Simulation summary

AM05 predicts that Zr2NbN3 [P-3m1] has a density of states within about 0.2 eV of the Fermi level of 0.373 states/eV per atom.
PBE gives iridium oxide [P4_2/mnm] (+2% uniaxial strain along [001], other dimensions held) a density of states within about 0.2 eV of the Fermi level of 0.533 states/eV per atom, an energy relative to the unstrained cell of 7.892 meV/atom and a uniaxial stress, positive in tension of 11.76 GPa.
revPBE gives the Al-Mo-Co compound AlMoCo6 [P-6m2] (+1.6% biaxial strain in the (11-20) plane) a density of states within about 0.2 eV of the Fermi level of 1.142 states/eV per atom, a spin polarisation near the Fermi level of -66.73 % and a largest spin moment on one atom of 1.125 μB.
PBEsol gives In [Pm-3m] a density of states within about 0.2 eV of the Fermi level of 0.533 states/eV per atom.
PBE gives Fe2CoNiB4 (iron cobalt nickel boride) [Pm] (+2% biaxial strain in the (001) plane, other dimensions held) a density of states within about 0.2 eV of the Fermi level of 0.513 states/eV per atom, a spin polarisation near the Fermi level of -53.98 %, a largest spin moment on one atom of 0.880 μB, an energy relative to the unstrained cell of 12.71 meV/atom and a mean in-plane stress, positive in tension of 12.24 GPa.
LDA gives copper monosulfide [P4_2/mmc] (-1% uniaxial strain along [110]) a density of states within about 0.2 eV of the Fermi level of 0.359 states/eV per atom, a mean Fermi velocity of 6.702 10⁵ m/s, an energy relative to the unstrained cell of -0.146 meV/atom and a uniaxial stress, positive in tension of 0.274 GPa.
revTPSS predicts that C3GeSi3Sn [P3m1] (+1.6% uniaxial strain along [11-20], other dimensions held) has a density of states within about 0.2 eV of the Fermi level of 0.126 states/eV per atom.
PBE predicts that delta-tantalum nitride [Fm-3m] has a density of states within about 0.2 eV of the Fermi level of 0.408 states/eV per atom and a mean Fermi velocity of 9.700 10⁵ m/s.